Simulation summary

According to r²SCAN+rVV10//rev-vdW-DF2, the reaction Mo(N(CH3)2)3N* → Mo(N(CH3)2)3* + N* on Mo/N-terminated β-Mo2N(001) (remark: this method puts whole depositions too far uphill) has a ΔE$_{rxn}$ (species adsorbed separately) of 0.06 eV. According to r2SCAN, an O atom (neighbours Ga at 1.82 Å (which has 3 O), Zn at 1.89 Å (4 O), Ga at 1.95 Å (5 O); 3.1 Å from the defect) at an O vacancy holding one H (charge 0; as H on metal; the missing O was bonded to 3 Ga; nearest metals Ga at 1.7 Å, Ga at 1.7 Å, Ga at 2.0 Å, Ga at 3.3 Å and Zn at 3.4 Å) in amorphous gallium-zinc oxide (2:1 Ga:Zn) (remark: not checked against measurements; a learned potential made the glass; this form is never the stable one in HSE06) has a ¹⁷O isotropic hfcc of -62.9 MHz, a principal ¹⁷O hyperfine coupling constant of smallest magnitude of -47.3 MHz, a ¹⁷O hyperfine principal value (intermediate in magnitude) of -47.5 MHz and an oxygen-17 principal hyperfine parameter A of largest magnitude of -94.0 MHz. At the transition-state theory on r²SCAN+rVV10 level, H2 adsorbed on a full inhibitor layer of acetylacetone (enol) (bound by Hacac + OH* → C5H7O2* + H2O; 3.0 per nm²) on hydroxylated m-ZrO$_2$(-111) with 4.5 bridging OH/nm² (1.33 nm² cell, gas at 10 Pa) (remark: this method missed its lab check on layers' densities and losses) shows a log10 of the equilibrium site occupancy (fraction of sites) by the intact molecule at 250 °C, neglecting reactions of -8.7. According to CCSD(T)//ωB97X-D3(BJ), the gas-phase dissociative electron attachment e⁻ + dmap → CH2NMe2⁻ + MeCHO (parent molecule: 1-dimethylamino-2-propoxyl radical) (remark: not checked against measurements) has a thermochemical threshold at 0 K of 0.17 eV. At the r²SCAN+rVV10 level, the reaction SiCl4(g) + H* → SiCl3* + HCl(g) (exchange with a surface group; the two bonds swap partners) at a surface Si atom on H-Si(111) surface (1.15 nm² cell) (remark: not checked against measurements) shows an E$_{ads}$ before reaction (negative = bound) of -0.28 eV, a reaction energy from separated reactants to separated products of 0.55 eV, a ΔE$_{rxn}$ from separated reactants to products still adsorbed on the surface of 0.35 eV and an energy cost of releasing the product molecule from the surface into the gas phase of 0.20 eV. According to rev-vdW-DF2, one P atom filling a single Ti vacancy 0.2 Å beneath the Si/Ti-terminated (0001) facet of Ti$_5$Si$_3$ (P relaxes off the site) (remark: this method missed its lab check on pure metals) has an E$_{subst}$ for P replacing Ti, with μ(P) = E(PH$_3$, gas) − (3/2)E(H$_2$, gas) and μ(Ti) = E(solid Ti) per atom of -0.69 eV and an energy of segregation from the corresponding site 5.1 Å deep to this site (negative if favorable) of -1.48 eV. According to HSE06, the point defect $\mathrm{F_{O}}$ in corundum (Al$_2$O$_3$) (charge 0, spin 1/2, about C2 symmetry, nucleus: O with 4 Al at 1.86 to 1.99 Å, 1.89 Å from the atom with the most spin, mean of 2 alike) (remark: this charge is never the stable one) has a ¹⁷O principal hyperfine coupling constant (smallest in magnitude) of -39.1 MHz, an intermediate-magnitude principal value of the ¹⁷O hyperfine tensor of -39.1 MHz, an oxygen-17 hyperfine interaction tensor eigenvalue farthest from zero of -45.0 MHz and an A$_{iso}$^core(¹⁷O) of 0.59 MHz. According to PBEsol, orthorhombic TiSnSb (Fddd) (r2SCAN structure, axes a < b < c) has a v$_F$ (Fermi-surface average) of 4.22 ×10⁵ m/s. According to r²SCAN+rVV10//rev-vdW-DF2, the loss of one F atom from adsorbed RhF$_2$ to the Al/Rh-terminated RhAl(110) surface, leaving RhF* and F* (remark: this method puts whole depositions too far uphill) has a ΔE$_{rxn}$ (species adsorbed separately) of 0.25 eV. According to PBEsol ΔSCF on r²SCAN+rVV10 geometries, a Si atom (in C3H9Si; bonded to 3 C, and to Si of the surface) of reacted SiMe3Cl (split into C3H9Si (on Si) and Cl (on Si)) on bare NiSi(010), in the setting Pnma, whose b is the shortest axis (coverage 0.89 per nm²) (remark: its lab check passed, but had no case like this; the thin slab distorts; the surface is metastable, as it has a lower form; other products may be lower) has a Si 2p3/2 binding energy (referenced to the Fermi level, calibrated to one measured line) of 99.49 eV and a Si 2p3/2 binding energy shift relative to the substrate peak of -0.27 eV. According to rev-vdW-DF2, the reaction Si(CH3)2(OCH(CH2N(CH3)2)(CH3))* → dmap* + Si(CH3)2* on Cu(111) (dmap: 1-dimethylamino-2-propoxide) (remark: this method missed its lab check) has a reaction barrier measured from the adsorbed reactant of 1.14 eV. According to r²SCAN ΔSCF on r²SCAN+rVV10 geometries, a surface Ru atom (bonded to O and 9 Ru, and to C and W of the adsorbate; 1.1 Å below the adsorbate-free surface's top heavy atom; one of 2 alike) beside reacted W(CO)6 (split into C5O5W (on Ru) and CO (on Ru)) on Ru(0001), with a quarter layer of O in hcp hollows (2×2) (coverage 0.99 per nm²) (remark: its lab check passed, but had no case like this; other products may be lower) has a Ru 3d5/2 binding energy (referenced to the Fermi level, calibrated to one measured line) of 280.04 eV, a Ru 3d5/2 binding energy shift relative to the substrate peak of 0.05 eV, a Ru 3d5/2 XPS shift due to initial-state effects, measured from the substrate's own peak of 0.08 eV and a final-state component of the Ru 3d5/2 CLS (referenced to the substrate line) of -0.03 eV.